Simulation summary

formula; symmetry; system; method; remark; result
La-Ir-Ni compound La2Ir2Ni; Immm; +4.5% equibiaxial strain in (001); PET-OMat-S (machine-learned potential); -; atomic volume 22.4 Å³/atom
V-Sn compound V5Sn; Cmmm; -; PBEsol; -; heat of formation -0.05 eV atom⁻¹
GeSSe; I212121; -; PBEsol; -; bulk modulus B 20 GPa
MgZn3Se4; P3m1; -; r2SCAN; doubtful; κ_L along the c axis at 300 K 10.56 W/mK